Formula	Space group	System	Theory	Remark	Result
surface reaction CH3CH2C(O)CCHC(ads) + O(ads) → CH3CHC(O)CCHC(ads) + OH(ads) on Mo(110)	-	-	r2SCAN+rVV10//rev-vdW-DF2	the same calculation in rev-vdW-DF2 missed its lab check	activation energy relative to the separately adsorbed reactants 1.42 eV
Re_Mo + H adatom pair in a suspended 2H-MoS2 monolayer	-	-	r2SCAN+rVV10	a lower bound, as the guest's own compounds aren't counted; not checked against measurements	energy of formation of the charge-neutral defect in molybdenum-rich conditions, using hcp Re as the Re source and H2 gas as the H source 2.74 eV; energy of formation of the charge-neutral defect in sulfur-rich conditions, using hcp Re as the Re source and H2 gas as the H source -0.04 eV
bare Ru(0001)	-	reaction HfCl4 → HfCl3* + Cl* at a full inhibitor layer of 1-hexyne (bound by BuCCH → C6H9* + ½ H2; 6.3 per nm²), less one molecule per cell,, 1.57 nm² cell, gas at 10 Pa	transition-state theory on rev-vdW-DF2//r2SCAN+rVV10	not checked against measurements; from a constrained structure, not a true saddle; the product can fall back, so it assumes a further step that takes 1 s; the top may be a constrained point on the way into the layer; with estimated vibrations	log10 of the site-normalised net rate (s⁻¹) at 150 °C, parallel reactions not considered -26.7; log10 of the site-normalised net rate (s⁻¹) at 250 °C, parallel reactions not considered -24.1; log10 of the site-normalised net rate (s⁻¹) at 350 °C, parallel reactions not considered -22.3
Al8Mo3	C2/m	Cl on Al's site, the 4i Al site whose nearest neighbor is Al at 2.68 Å, cell with β = 101°	LAK + defect scattering theory	not checked against measurements; only the initial slope, as a whole at.% may add far less; may not be converged with the cell's size	average residual resistivity per at.% over crystal directions, dilute limit 15800 μΩ cm per at.%